## antifluorite dilithium telluride in Fm$\bar{3}$m, -1.5% biaxial strain in the (001) plane, other dimensions held
PBEsol results
lowest ω$_{opt}$(Γ) (< 0 if imaginary): 272.6 1/cm
mean clamped-ion dielectric constant: 5.114
isotropically averaged refractive index n(λ → ∞): 2.261
n$_e$ − n$_o$: 0.007

## distrontium copper trioxide in Immm, +2.4% biaxial strain in the (001) plane
HSE12 results
average DOS within approximately ±0.2 eV of the Fermi level: 0.078 states/eV per atom
strain-induced change in total energy: 8.660 meV per atom
mean in-plane stress σ$_∥$ (positive = tensile): 3.845 GPa

## InGaAlN$_3$ in P3m1
r2SCAN results
lowest ω$_{opt}$(Γ) (< 0 if imaginary): 90.94 1/cm
κ$_l$,avg (300 K): 79.20 W m⁻¹ K⁻¹
κ$_L$ perpendicular to c at room temperature: 93.78 W m⁻¹ K⁻¹
κ$_L$ along the c axis at room temperature: 50.04 W m⁻¹ K⁻¹
average lattice thermal conductivity of the isotopically pure crystal at room temperature: 83.84 W m⁻¹ K⁻¹

## CaFe$_3$ZnAl in P2/m
PET-OMat-S (machine-learned potential) results
cell volume per atom: 15.9 Å3/atom

## SrCu$_2$O$_2$ in I4$_1$/amd, +1.6% uniaxial strain along [110]
PBEsol results
lowest ω$_{opt}$(Γ) (< 0 if imaginary): 51.27 1/cm
mean clamped-ion dielectric constant: 6.252
isotropically averaged refractive index n(λ → ∞): 2.501

## Ta3PtN in Pm-3m
HSE06 results
formation energy per atom: -0.76 eV/atom

## InGa$_2$AlSb$_4$ in C2/m
MACE-MPA-0 (machine-learned potential) results
cell volume per atom: 25.3 Å3/atom

## K$_2$TlPO$_4$ in I$\bar{4}$2m
HSEsol results
calculated min. direct gap: 4.829 eV
directionally averaged hole effective mass (harmonic mean): 1.371 mₑ

## strontium tin oxide in Imma, +6.75% shear strain between [001] and [100]
vdW-DF-cx results
calculated bandgap energy: 1.94 eV
lab value: SrSnO3 (Pnma): optical gap 3.88 eV (298 K, direct allowed transition, undoped, UV-visible absorption)

## RhPt$_2$Ge$_2$ in P$\bar{3}$m1
LDA (VWN) results
average DOS within approximately ±0.2 eV of the Fermi level: 0.562 states/eV per atom

## Nb$_2$S$_5$ in C2/c
PBEsol results
bulk elastic modulus: 55 GPa

## aluminium monoxycarbide in R$\bar{3}$m, +1.5% biaxial strain in the (10-10) plane
r2SCAN results
strain-induced change in total energy: 5.890 meV per atom
mean in-plane stress σ$_∥$ (positive = tensile): 6.403 GPa

## LiGe$_2$H$_3$O$_5$ in P1
HSE06 results
calculated min. direct gap: 3.784 eV

## PtRhB$_2$ in F222
PET-OMat-S (machine-learned potential) results
cell volume per atom: 13.5 Å3/atom

## AlGa3P2Sb2 in C2
CAM-B3LYP results
calculated min. direct gap: 4.146 eV

## rubidium hexachlorozirconate in R$\bar{3}$
HISS+SOC results
calculated bandgap energy: 5.60 eV

## Ta$_3$Ru in Pm$\bar{3}$n
PBEsol results
EPC constant λ: 0.394
electron MFP at room temperature: 5.317 nm

## TiNiPt$_3$ in Cm
SevenNet-l3i5 (machine-learned potential) results
polycrystalline shear wave velocity: 1.871 km s⁻¹
Debye temperature derived from elastic moduli: 257.2 K

## RuSbAs in Pmn2$_1$
HSE06 results
remark: without LO-TO splitting
highest Γ-point phonon frequency: 287 1/cm

## selenium(IV) fluoride in P2$_1$, at 0.5 GPa
HSE06+D3(BJ) results
remark: doubtful: it relaxed to a cell whose proportions differ from the given one's by over 8%
calculated bandgap energy: 6.52 eV

## LiCuInAlTe$_4$ in I$\bar{4}$, +2% uniaxial strain along [110]
PBEsol results
lowest ω$_{opt}$(Γ) (< 0 if imaginary): 47.41 1/cm

## Mg3ZnSe4 in I-42m
PET-MAD-S 1.6+D3(BJ) (machine-learned potential) results
formation energy per atom: -1.31 eV/atom

## TiPtCu$_4$ in F$\bar{4}$3m, +3% shear strain between [110] and [001]
PBEsol results
remark: without LO-TO splitting
highest Γ-point phonon frequency: 395 1/cm

## LaCo2B2 in I4/mmm
MACE-MPA-0 (machine-learned potential) results
remark: without LO-TO splitting
highest Γ-point phonon frequency: 560 1/cm